Simulation summary

r²SCAN+rVV10 gives a near-interface C dangling bond with three Si neighbours in SiO₂ on the polar 4H-SiC surfaces (0.8 Å into the 4H-SiC from interface 2, the C face, (000-1), of 4H-SiC against SiO2, total charge 0, reaction: C• + H2 → C-H + H) (remark: one path at one site in one model; the products have a lower arrangement; the same calculation in HSE06 missed its lab check) an energy of the final state relative to the neutral dangling bond alone and H2 in the gas of 0.39 eV.

RPBE predicts that a Si dangling bond (backed by three Si) near the interface of SiO2 on Si(001) (model 3) (0.8 Å into the Si from interface 2, total charge 0, reaction: Si• + H2 → Si-H + H) (remark: one path at one site in one model; the end was held apart, and is no minimum; the same calculation in HSE06 missed its lab check) has an energy of the final state relative to the neutral dangling bond alone and H2 in the gas of 1.77 eV.

r2SCAN predicts that an N dangling bond (backed by two Si) near the interface of Si3N4 on the polar faces of GaN (1.8 Å into the amorphous Si3N4 from interface 2, the N face, (000-1), of GaN against Si3N4, total charge 0, reaction: among the atoms of N• + H2, a step that breaks N-H and N-H and forms N-H) (remark: one path at one site in one model; the products have a lower arrangement; not checked against measurements) has an energy of the final state relative to the neutral dangling bond alone and H2 in the gas of 0.01 eV.

LC-ωPBE gives an N DB with two Si back bonds near the Si₃N₄/(001) Si interface (3.1 Å into the amorphous Si3N4 from interface 1, total charge 0, reaction: N• + H2 → N-H + H) (remark: one path at one site in one model; the products have a lower arrangement; not checked against measurements) an energy of the final state relative to the neutral dangling bond alone and H2 in the gas of -0.18 eV.

RPBE predicts that an In dangling bond (backed by two As and one O) near the interface of HfO2 on In-terminated InAs(001) (0.3 Å into the InAs from interface 1, the upper cation-terminated (001) face of InAs against HfO2, total charge 0, reaction: In• + H2 → In-H + H) (remark: one path at one site in one model; the released atom ends up bonded, not free; an end point may not be fully relaxed; the path dips below its end; not checked against measurements) has an energy of the final state relative to the neutral dangling bond alone and H2 in the gas of 1.82 eV.

RPBE predicts that an N DB (backed by 2 Ga + 1 Al) near the Al₂O₃/Al₀.₂₅Ga₀.₇₅N(0001) interface (1.1 Å into the Al0.25Ga0.75N from interface 2, the N face, (000-1), of Al0.25Ga0.75N against Al2O3, total charge 0, reaction: N• + H2 → N-H + H) (remark: one path at one site in one model; not checked against measurements) has an energy of the final state relative to the neutral dangling bond alone and H2 in the gas of 0.66 eV and a reaction energy from separated reactants to separated products of 0.03 eV.

RPBE predicts that a silicon dangling bond back-bonded to three nitrogen atoms near the interface of Si₃N₄ on polar Al₀.₂₅Ga₀.₇₅N faces (1.0 Å into the amorphous Si3N4 from interface 2, the N face, (000-1), of Al0.25Ga0.75N against Si3N4, total charge 0, reaction: Si• + H2 → Si-H + H) (remark: one path at one site in one model; the products have a lower arrangement; not checked against measurements) has an energy of the final state relative to the neutral dangling bond alone and H2 in the gas of 1.05 eV.

HSE06 predicts that a near-interface Si dangling bond with three Si neighbours in HfO₂/SiO₂/Si(001) (0.6 Å into the Si from interface 4, the lower (001) face of Si against SiO2, total charge 0, reaction: Si• + H2 → Si-H + H) (remark: one path at one site in one model; the released atom ends up bonded, not free; an end point may not be fully relaxed; the path dips below its end; this method missed its lab check) has an energy of the final state relative to the neutral dangling bond alone and H2 in the gas of 0.66 eV.